First-principles data

r²SCAN+U predicts that Sm2CoMnO6 [P2_1/c] has a shear elastic modulus of 80.9 GPa, a modulus of elasticity in tension of 212 GPa, a Poisson's ratio ν of 0.31, a volumetric mass density of 7.46 g cm⁻³, a bulk modulus under hydrostatic loading of 183 GPa and a universal elastic anisotropy index of 0.24.
r²SCAN gives RuIrGaGe [F-43m] (remark: metallic, and in good metals electrons carry most of the heat) a Pugh's ratio B/G of 3.03, a compressional wave velocity of 5.10 km s⁻¹, a sound velocity vT (shear mode) of 2.44 km s⁻¹, an average sound speed v_avg of 2.75 km s⁻¹, a Debye characteristic temperature of 341 K and a κL,min of 0.97 W m-1 K-1.
r²SCAN predicts that YTi2Ga2 [I4/mmm] has a second-order elastic constant C11 of 112 GPa, a second-order elastic constant C12 of 89.0 GPa, a second-order elastic constant C13 of 62.8 GPa, a second-order elastic constant C33 of 183 GPa, a second-order elastic constant C44 of 70.7 GPa and a second-order elastic constant C66 of 73.4 GPa.
r²SCAN gives Na3Eu3AlP4 [P63mc] a principal component of the electric field gradient at the sodium site of 1.20 ×10²¹ V/m², an asymmetry parameter of the electric field gradient at Na of 0.93, a Na quadrupolar coupling constant CQ (absolute value) of 3.03 MHz, a highest-frequency Na NQR line of 1.72 MHz, a principal component of the electric field gradient at the europium site of -7.43 ×10²¹ V/m² and an asymmetry parameter of the electric field gradient at Eu of 0.70.
r²SCAN predicts that IrPt4 [I4/m] has a ρλ figure of merit along the worst transport axis of 6.37 ×10⁻¹⁶ Ω m².
r²SCAN+U gives BaFeNpO5 [C2/c] a Np 5f orbital occupancy per atom of 3.5, a DOS-weighted average of E − E_VBM over occupied Np 5f states of -2.77 eV, an O 2p orbital occupancy per atom of 4.8 and a DOS-weighted average of E − E_VBM over occupied O 2p states of -3.57 eV.
r²SCAN+U gives Ba2Ac2Mn4O11 [Cmmm] a nearest-neighbour Mn–O distance of 1.88 Å, a nearest-neighbour Ac–O distance of 2.64 Å and a nearest-neighbour Ba–O distance of 2.85 Å.
r²SCAN+rVV10 predicts that Cs2CaAt2Cl2 [I4/mmm] has a mh (∥ ab) of 1.5 m_e and a mh* along c of 4.2 m_e.
r²SCAN gives Fe3Cr12S20 [P-1] a Pugh's ratio B/G of 1.64, a compressional wave velocity of 5.98 km s⁻¹, a sound velocity vT (shear mode) of 3.47 km s⁻¹, an average sound speed v_avg of 3.85 km s⁻¹, a Debye characteristic temperature of 446 K and a κL,min of 1.1 W m-1 K-1.
r²SCAN gives TiNiRuIr [Pmmm] a formation energy of -0.51 eV per atom.
r²SCAN gives Y2IrAgC [P4/mmm] a CIELAB lightness L* of 70, an a* of 1, a b* of -3 and a CIELAB chroma of 4.
r²SCAN predicts that Ca3Ga2Si3 [Cmcm] has an interband imaginary permittivity ε″ at 0.5 eV of 27, an interband imaginary permittivity ε″ at 0.75 eV of 25, an interband imaginary permittivity ε″ at 1 eV of 20, an interband imaginary permittivity ε″ at 1.25 eV of 13, an interband imaginary permittivity ε″ at 1.5 eV of 10 and an interband imaginary permittivity ε″ at 2 eV of 13.
r²SCAN predicts that Na3ErV2O8 [P2_1/c] has a ⟨q_Bader⟩(Na) of 0.89 e, a ⟨q_Bader⟩(Er) of 2.26 e, a ⟨q_Bader⟩(V) of 2.25 e and a ⟨q_Bader⟩(O) of -1.18 e.
r²SCAN gives Ca2InTaO6 [C2/m] a formation energy of -2.95 eV per atom.
r²SCAN gives Sc8CoZn3 [P6_3mc] a mean ε2 over 800–2500 nm (interband only, no Drude term) of 30.
r²SCAN gives Sr6Ag3N [P2_1/c] a plasma frequency of 1.36 eV, an rms electron group velocity at EF of 2.30 ×10⁵ m/s, a ρλ of 67.2 ×10⁻¹⁶ Ω m², a minimum unscreened plasma frequency of 1.24 eV, a largest principal plasma frequency of 1.44 eV and an electrical resistivity times electron mean free path (ρ·λ) for transport along the best axis of 61.7 ×10⁻¹⁶ Ω m².
r²SCAN predicts that Sc12Ni6Bi [Im-3] has an atomic volume of 19.5 A^3/atom.
r²SCAN predicts that SrCaAu2As2 [P-3m1] has a formation energy of -1.03 eV per atom.
r²SCAN predicts that Ca8Cr3N8 [C2/m] has a formation energy of -1.01 eV per atom.
r²SCAN with spin–orbit coupling gives MnAu6Al [I4/mmm] a magnetic anisotropy constant K of -2.58 MJ/m³, a magnetocrystalline anisotropy energy of -2.2 meV per magnetic atom and a μ₀M_spin of 0.36 T.
r²SCAN predicts that Sc2Zr3Zn2 [R3m] has an unscreened Drude ħω_p of 1.48 eV, an unscreened plasma energy (minimum over polarisation directions) of 1.12 eV, a lowest volume plasmon energy Ep of 14.26 eV, a percentage of solar radiation absorbed by an opaque slab of 40 %, a fraction of daylight transmitted by a 10-nm-thick film of 16 % and a width of the hyperbolic region of 0.00 eV.
r²SCAN gives tetragonal AgInS2 an electron DOS mass mde of 0.14 m_e, a 300 K effective density of conduction-band states NC of 1.3e+18 per cm³, a splitting between the lowest and second-lowest conduction bands of 2.23 eV, a hole effective mass of 0.81 m_e, a density of states effective mass of holes of 0.89 m_e and a hole effective density of states (Nv) at 300 K of 2.1e+19 per cm³.
r²SCAN gives CrZr2Se4 [C2/m] a chromium 3d density of states at the Fermi energy per eV per chromium atom of 0.38, a zirconium 4d density of states at the Fermi energy per eV per zirconium atom of 0.74 and a selenium 4p density of states at the Fermi energy per eV per selenium atom of 0.098.
r²SCAN+rVV10 predicts that CaLa4Sb5 [Immm] has a dip position in the reflection spectrum of 540 nm and a reflectance at the dip minimum of 30 %.